When an ordered monolayer of the sulfonic acid C18H38O3S (R-SO3H → RSO3* + ½ H2, R = octadecyl) on Ir(111) (clean surface) is calculated with rev-vdW-DF2 (remark: not checked against measurements; a thicker slab probably binds a little more strongly; a small difference, which magnifies errors), the reaction energy ΔEr per molecule inserted into the monolayer (from 3.93 to 4.49 molecules/nm², negative if downhill) is -2.3 eV and the reaction energy ΔEr per molecule inserted into the monolayer (from 4.49 to 5.24 molecules/nm², negative if downhill) is -0.5 eV. We ran r2SCAN+rVV10 on rev-vdW-DF2 geometries on an ordered monolayer of the carboxylic acid C9H18O2 (R-COOH → RCOO* + ½ H2, R = octyl) on bare (110)-oriented NiAl surface (remark: not checked against measurements; a small difference, which magnifies errors) and found that its reaction energy ΔEr per molecule inserted into the monolayer (from 3.46 to 4.33 molecules/nm², negative if downhill) is -2.2 eV. When an ordered monolayer of the phosphonic acid C2H7O3P (R-PO(OH)2 → RPO3H* + ½ H2, R = ethyl) on Pt(111) (clean surface) is calculated with BEEF-vdW on rev-vdW-DF2 geometries (remark: not checked against measurements; a small difference, which magnifies errors), the reaction energy ΔEr per molecule inserted into the monolayer (from 3.75 to 4.28 molecules/nm², negative if downhill) is 0.3 eV. We ran optB88-vdW on rev-vdW-DF2 geometries on an ordered monolayer of the carboxylic acid C19H38O2 (R-COOH → RCOO* + ½ H2, R = octadecyl) on Re(0001) (clean surface) (remark: not checked against measurements; a small difference, which magnifies errors) and found that its reaction energy ΔEr per molecule inserted into the monolayer (from 3.81 to 4.36 molecules/nm², negative if downhill) is -3.7 eV and its reaction energy ΔEr per molecule inserted into the monolayer (from 4.36 to 5.08 molecules/nm², negative if downhill) is -3.1 eV. We ran optB88-vdW on rev-vdW-DF2 geometries on an ordered monolayer of the carboxylic acid C9H18O2 (R-COOH → RCOO* + H*, R = octyl, H* on a surface anion) on bare TiO2(110) in the rutile structure (remark: not checked against measurements; sensitive to the slab's thickness; a small difference, which magnifies errors; at one density or more, not every molecule is bonded to the surface; at one density or more, protons moved, so the layer isn't quite the equation's product) and found that its reaction energy ΔEr per molecule inserted into the monolayer (from 3.49 to 5.23 molecules/nm², negative if downhill) is -1.8 eV. We ran r2SCAN+rVV10 on rev-vdW-DF2 geometries on an ordered monolayer of the thiol C8H18S (R-SH → RS* + ½ H2, R = octyl) on Nb(110) (clean surface) (remark: not checked against measurements; a small difference, which magnifies errors) and found that its reaction energy ΔEr per molecule inserted into the monolayer (from 3.72 to 4.34 molecules/nm², negative if downhill) is -3.7 eV and its reaction energy ΔEr per molecule inserted into the monolayer (from 4.34 to 5.21 molecules/nm², negative if downhill) is -2.3 eV. When an ordered monolayer of the sulfonic acid C10H5F17O3S (R-SO3H → RSO3* + ½ H2, R = 1H,1H,2H,2H-perfluorodecyl) on bare (110)-oriented RuAl surface is calculated with r2SCAN+rVV10 on rev-vdW-DF2 geometries (remark: not checked against measurements; r2SCAN+rVV10's magnetism here may be an artefact; a small difference, which magnifies errors), the reaction energy ΔEr per molecule inserted into the monolayer (from 2.28 to 2.66 molecules/nm², negative if downhill) is -3.4 eV and the reaction energy ΔEr per molecule inserted into the monolayer (from 2.66 to 3.19 molecules/nm², negative if downhill) is -2.8 eV. We ran BEEF-vdW on rev-vdW-DF2 geometries on an ordered monolayer of the phosphonic acid C6H6F9O3P (R-PO(OH)2 → RPO3H* + ½ H2, R = 1H,1H,2H,2H-perfluorohexyl) on Al(111) (clean surface) (remark: not checked against measurements; a thicker slab binds a little more weakly; a small difference, which magnifies errors) and found that its reaction energy ΔEr per molecule inserted into the monolayer (from 2.42 to 2.90 molecules/nm², negative if downhill) is -2.3 eV and its reaction energy ΔEr per molecule inserted into the monolayer (from 2.90 to 3.63 molecules/nm², negative if downhill) is -3.3 eV. When an ordered monolayer of the carboxylic acid C7HF5O2 (R-COOH → RCOO* + H*, R = pentafluorophenyl, H* on a surface anion) on pristine m-ZrO2(-111) is calculated with rev-vdW-DF2 (remark: not checked against measurements; a small difference, which magnifies errors), the reaction energy ΔEr per molecule inserted into the monolayer (from 2.25 to 3.38 molecules/nm², negative if downhill) is -2.6 eV. We ran BEEF-vdW on rev-vdW-DF2 geometries on an ordered monolayer of the carboxylic acid C12H24O3 (R-COOH → RCOO* + H*, R = 11-hydroxyundecyl, H* on a surface anion) on bare rutile SnO2(110) (remark: not checked against measurements; sensitive to the slab's thickness; a small difference, which magnifies errors) and found that its reaction energy ΔEr per molecule inserted into the monolayer (from 2.33 to 3.11 molecules/nm², negative if downhill) is -1.9 eV. We ran BEEF-vdW on rev-vdW-DF2 geometries on an ordered monolayer of the carboxylic acid C12H24O2 (R-COOH → RCOO* + ½ H2, R = undecyl) on bare Rh(111) (remark: not checked against measurements; a small difference, which magnifies errors) and found that its reaction energy ΔEr per molecule inserted into the monolayer (from 4.02 to 4.60 molecules/nm², negative if downhill) is -0.7 eV and its reaction energy ΔEr per molecule inserted into the monolayer (from 4.60 to 5.36 molecules/nm², negative if downhill) is -1.9 eV. We ran r2SCAN+rVV10 on rev-vdW-DF2 geometries on an ordered monolayer of the alcohol C4H10O (R-OH → RO* + H*, R = butyl, H* on a surface anion) on bare (10-10)-oriented GaN surface (remark: not checked against measurements; a small difference, which magnifies errors) and found that its reaction energy ΔEr per molecule inserted into the monolayer (from 2.43 to 3.04 molecules/nm², negative if downhill) is -3.7 eV and its reaction energy ΔEr per molecule inserted into the monolayer (from 3.04 to 4.06 molecules/nm², negative if downhill) is -2.5 eV. When an ordered monolayer of the phosphonic acid C12H27O3P (R-PO(OH)2 → RPO3H* + ½ H2, R = dodecyl) on Co(0001) (clean surface) is calculated with r2SCAN+rVV10 on rev-vdW-DF2 geometries (remark: not checked against measurements; a small difference, which magnifies errors), the reaction energy ΔEr per molecule inserted into the monolayer (from 3.81 to 4.76 molecules/nm², negative if downhill) is -2.6 eV. When an ordered monolayer of the thiol C6HF5S (R-SH → RS* + H*, R = pentafluorophenyl, H* on a surface anion) on bare monoclinic HfO2(-111) is calculated with BEEF-vdW on rev-vdW-DF2 geometries (remark: not checked against measurements; a small difference, which magnifies errors; at one density or more, protons moved, so the layer isn't quite the equation's product), the reaction energy ΔEr per molecule inserted into the monolayer (from 2.29 to 3.44 molecules/nm², negative if downhill) is -0.4 eV. We ran rev-vdW-DF2 on an ordered monolayer of the sulfonic acid C8H18O3S (R-SO3H → RSO3* + H*, R = octyl, H* on a surface anion) on bare w-ZnO(10-10) (remark: not checked against measurements; a small difference, which magnifies errors) and found that its reaction energy ΔEr per molecule inserted into the monolayer (from 2.39 to 2.98 molecules/nm², negative if downhill) is -3.8 eV and its reaction energy ΔEr per molecule inserted into the monolayer (from 2.98 to 3.98 molecules/nm², negative if downhill) is -2.4 eV. We ran r2SCAN+rVV10 on rev-vdW-DF2 geometries on an ordered monolayer of the phosphonic acid C12H27O3P (R-PO(OH)2 → RPO3H* + H*, R = dodecyl, H* on a surface anion) on bare (110)-oriented RuO2 surface (remark: not checked against measurements; r2SCAN+rVV10's magnetism here may be an artefact; a small difference, which magnifies errors; at one density or more, a proton has passed between the heads, so the equation gives their average form; at one density or more, without spin, though the layer may be magnetic) and found that its reaction energy ΔEr per molecule inserted into the monolayer (from 2.55 to 3.40 molecules/nm², negative if downhill) is -2.7 eV. When an ordered monolayer of the carboxylic acid C12H25NO2 (R-COOH → RCOO* + ½ H2, R = 11-aminoundecyl) on bare Ta(110) is calculated with r2SCAN+rVV10 on rev-vdW-DF2 geometries (remark: not checked against measurements; a small difference, which magnifies errors; at one density or more, a carboxylate has bent over, and binds through its carbon too), the reaction energy ΔEr per molecule inserted into the monolayer (from 3.72 to 4.35 molecules/nm², negative if downhill) is -3.5 eV and the reaction energy ΔEr per molecule inserted into the monolayer (from 4.35 to 5.21 molecules/nm², negative if downhill) is -3.4 eV. We ran optB88-vdW on rev-vdW-DF2 geometries on an ordered monolayer of the phosphonic acid C6H7O3P (R-PO(OH)2 → RPO3H* + H*, R = phenyl, H* on a surface anion) on bare GeO2(110) in the rutile structure (remark: not checked against measurements; sensitive to the slab's thickness; a small difference, which magnifies errors; at one density or more, not every molecule is bonded to the surface; at one density or more, protons moved, so the layer isn't quite the equation's product; at one density or more, a proton has passed between the heads, so the equation gives their average form) and found that its reaction energy ΔEr per molecule inserted into the monolayer (from 3.74 to 4.20 molecules/nm², negative if downhill) is -1.3 eV. When an ordered monolayer of the thiol C12H23F3S (R-SH → RS* + ½ H2, R = 12,12,12-trifluorododecyl) on Ag(111) (clean surface) is calculated with optB88-vdW on rev-vdW-DF2 geometries (remark: not checked against measurements; without the metal adatoms that real thiolates bind; a small difference, which magnifies errors), the reaction energy ΔEr per molecule inserted into the monolayer (from 3.47 to 3.97 molecules/nm², negative if downhill) is -1.9 eV and the reaction energy ΔEr per molecule inserted into the monolayer (from 3.97 to 4.63 molecules/nm², negative if downhill) is -2.3 eV. When an ordered monolayer of the amine C10H6F17N (R-NH2 → RNH2*, R = 1H,1H,2H,2H-perfluorodecyl) on Cu(110) (clean surface) is calculated with BEEF-vdW on rev-vdW-DF2 geometries (remark: not checked against measurements; a thicker slab binds a little more weakly; a small difference, which magnifies errors), the reaction energy ΔEr per molecule inserted into the monolayer (from 2.79 to 3.19 molecules/nm², negative if downhill) is -1.8 eV and the reaction energy ΔEr per molecule inserted into the monolayer (from 3.19 to 3.72 molecules/nm², negative if downhill) is -2.1 eV. When an ordered monolayer of the carboxylic acid C11H5F17O2 (R-COOH → RCOO* + ½ H2, R = 1H,1H,2H,2H-perfluorodecyl) on bare Ni(111) is calculated with rev-vdW-DF2 (remark: not checked against measurements; a small difference, which magnifies errors), the reaction energy ΔEr per molecule inserted into the monolayer (from 2.40 to 2.75 molecules/nm², negative if downhill) is -1.0 eV and the reaction energy ΔEr per molecule inserted into the monolayer (from 2.75 to 3.21 molecules/nm², negative if downhill) is -2.0 eV. We ran optB88-vdW on rev-vdW-DF2 geometries on an ordered monolayer of the phosphonic acid C12H27O3P (R-PO(OH)2 → RPO3H* + ½ H2, R = dodecyl) on Ru(10-10) (clean surface) (remark: not checked against measurements; a small difference, which magnifies errors) and found that its reaction energy ΔEr per molecule inserted into the monolayer (from 3.49 to 4.36 molecules/nm², negative if downhill) is -4.2 eV. We ran rev-vdW-DF2 on an ordered monolayer of the carboxylic acid C11H5F17O2 (R-COOH → RCOO* + H*, R = 1H,1H,2H,2H-perfluorodecyl, H* on a surface anion) on uncoated beta-Ga2O3(010) (remark: not checked against measurements; the uncoated surface has a lower, rebuilt form; a small difference, which magnifies errors) and found that its reaction energy ΔEr per molecule inserted into the monolayer (from 1.46 to 2.91 molecules/nm², negative if downhill) is -2.6 eV. We ran rev-vdW-DF2 on an ordered monolayer of the thiol C18H38S (R-SH → RS* + H*, R = octadecyl, H* on a surface anion) on bare tetragonal SrTiO3(001), TiO2-ended (remark: not checked against measurements; a small difference, which magnifies errors; at one density or more, protons moved, so the layer isn't quite the equation's product) and found that its reaction energy ΔEr per molecule inserted into the monolayer (from 3.30 to 4.95 molecules/nm², negative if downhill) is -2.6 eV.